Calculated properties

| crystal | case | theory | remark | core-level F 1s binding-energy shift (relative to F bonded to Mo in gaseous MoF6) [eV] |
|---|---|---|---|---|
| aminated monoclinic HfO<sub>2</sub>(001) with 3.8 × 10¹⁴ cm⁻² bridging NH<sub>2</sub> and 3.8 × 10¹⁴ cm⁻² bridging OH | F atom (bonded to Mo, and to Hf of the surface; one of 2 alike) of intact adsorbed MoF6, areal coverage of 0.95 per square nanometer | PBEsol ΔSCF on r2SCAN+rVV10 geometries | not checked against measurements; the surface is metastable, as it has a lower form; at best metastable, as a reacted form is lower | -3.84 |